DFT results

Within HSEsol, the (112̄0) face of YTlSeTe in P6̄m2, hexagonal (4.2 Å film) is found to have a computed Eg of 2.88 eV.
Within HISS, Fr₂HgF₂Cl₂ in I4/mmm, tetragonal is found to have a computed Eg of 4.39 eV.
Within DFT (PBEsol), the (001) face of dicobalt germanide (Co₂Ge) in P4/nmm, tetragonal (5.8 Å film) is found to have a computed Eg of 0.00 eV. Measurements on bulk Co2Ge (hexagonal, P63/mmc) find a band gap of 0 eV (metallic, no gap).
A 2D form of Ca₂PbI₆ in P3̄1m, trigonal (2 layers) was studied in HSE06+D3, where its computed Eg equals 4.22 eV.
calcium monoaluminate (CaAl₂O₄) in P2₁/m, monoclinic was studied in hybrid DFT (HSE06), where its computed Eg equals 6.90 eV.
Within hybrid DFT (HSE06), the (100) face of Na₂TlPO₄ in I4̄2m, tetragonal (8.4 Å film) is found to have a computed Eg of 3.20 eV.
HfZr3VN5 in I4mm was studied in HSE12s (remark: not the ground state), where its computed Eg equals 0.00 eV.
The (112̄0) face of Na₂LiCoH₆ in P3̄m1, trigonal (7.5 Å film) was studied in hybrid DFT (HSE06), where its computed Eg equals 3.72 eV.
ordered AlP₀.₂₅As₀.₂₅Sb₀.₅ in P3m1, trigonal was studied in hybrid DFT (HSE06), where its computed Eg equals 1.00 eV.
Within DFT (r2SCAN), the (100) surface of RhCo2 in P4/nmm (10.3 Å film) is found to have a computed Eg of 0.00 eV.
Within hybrid DFT (HSE06), TmFe₂Si₂ in I4/mmm, tetragonal is found to have a computed Eg of 0.00 eV.
The (112̄0) face of Zr₄InGeN₂ in P6̄m2, hexagonal (4.9 Å film) was studied in hybrid DFT (HSE06), where its computed Eg equals 0.00 eV.